Compound	Symmetry	Case	Method	Computed energy band gap [eV]
YPd2Sb	P63/mmc	(11-20) surface, 11.3 Å film	HSE06	0.0
InBiS	C2/m	sheet, 1 layer	HSE06+D3	1.9
monoclinic BaIn₄Sb₂	C2/m, no. 12	-	HISS	0.0
rhombohedral BaRh₂In	R3̄m, no. 166	(101̄0) slab, film 8.0 angstroms in thickness	HSE06	0.0
monoclinic InAuNiSn	C2/m, no. 12	(010) slab, film 8.3 angstroms in thickness	HSE06	0.0
Zn₂Ge₃O₈	-	(100) thin film, ~10 Å thick, indexed on the ordered crystal's axes	HSE12s	5.0
KTlCl4	I41/a	(001) surface, 3.8 Å film	HSE06	4.6
rhombohedral ordered Mg₀.₈Zn₀.₂Se	R3m, no. 160	-	HSE06	3.0